Computed values

crystal & space group & system & functional & remark & result \\
\hline
zinc-blende SiGe & F-43m & B on Ge's site next to a vacancy of Si, an ordered alloy, charge -1, C3v symmetry, local vibrational mode: the 2nd highest of 3, in a phonon gap & HSE06 at r²SCAN's lattice & its lab check passed, but had no case like this; the ground state's spin is unsure; another spin is lower in r2SCAN & harmonic vibrational frequency (64-site supercell, single k-point) 292 cm^-1 \\
the reaction NH3* → NH2* + H* on Ru(10-15) precovered with 0.6 cymene per nm² & - & 1.69 nm² cell, cymene: p-cymene & RPBE//rev-vdW-DF2 & the barrier may be too high, as the path starts above the reactants' lowest state; the search may have missed a lower arrangement of the layer; any barrier to entering the layer is left out & TS energy vs. gas-phase reactant 0.23 eV \\
HfN & Fm-3m & C at an interstitial site, most stable site, C taken from diamond & RPBE on rescaled r²SCAN geometries & not checked against measurements & solution energy without ZPE correction 3.87 eV \\
Ga/V co-doped tetragonal HfO2 (P42/nmc) with 9.38% Ga and 9.38% V on the cation sites & - & stress-free, one quasi-random Hf26Ga3V3O64 cell & r²SCAN+rVV10 & not checked against measurements; the tetragonal cell is distorted, and is tetragonal only on average & calculated E_g (counting any defect levels) 2.45 eV \\
IrAl3 & P63/mmc & mode I cleavage on (0001), Na3As-type structure, cut between atomic planes 1.24 Å apart, with Al outermost on both sides & r2SCAN meta-GGA & r2SCAN probably overstates the clean faces' magnetism & rigid-body separation energy E_sep at a crack opening of 0.15 Å 0.112 J m-2; rigid-body separation energy E_sep at a crack opening of 0.3 Å 0.371 J m-2; rigid-body separation energy E_sep at a crack opening of 0.45 Å 0.703 J m-2; rigid-body separation energy E_sep at a crack opening of 0.56 Å 0.966 J m-2; rigid-body separation energy E_sep at a crack opening of 0.6 Å 1.063 J m-2; rigid-body separation energy E_sep at a crack opening of 0.8 Å 1.528 J m-2 \\
a-In-Ga-O (cation ratio In:Ga = 2:1) & - & Ga atom (bonded to 4 O; 3.23 Å from the defect) at an O vacancy (charge +2; the missing O was bonded to 1 In and 2 Ga; nearest metals Ga at 2.1 Å, Ga at 2.2 Å, In at 2.3 Å, Ga at 3.2 Å and In at 3.5 Å) & r2SCAN meta-GGA & such values missed their lab check; a learned potential made the glass & ⁷¹Ga quadrupole coupling C_Q (eQV_zz/h) 18.1 MHz; EFG tensor asymmetry 0.47 \\
zinc-blende GaAs & - & Sn on the As site, charge 0, spin 1/2, about C1 symmetry, nucleus: Ga with 3 As at 2.43 to 2.45 Å and 1 Sn at 2.65 Å, 2.65 Å from the atom with the most spin & HSE06 hybrid DFT & probably depends on the cell's size; sensitive to the k-mesh; the isotropic part lacks core polarization & A_iso(⁶⁹Ga) 57.0 MHz; ⁶⁹Ga anisotropic hyperfine parameter b (A∥ = a + 2b) 45.7 MHz \\
gas-phase reaction Ti(SiH3)(OMe)3 → Ti(OMe)3 + SiH3 & - & - & a collision-limit estimate on ωB97M(2)//PBE0-D3(BJ) & not checked against measurements & upper-bound log10 k(p→∞) at 200 °C, with k in s⁻¹ -3.9; upper-bound log10 k(p→∞) at 300 °C, with k in s⁻¹ 0.1; upper-bound log10 k(p→∞) at 400 °C, with k in s⁻¹ 2.9 \\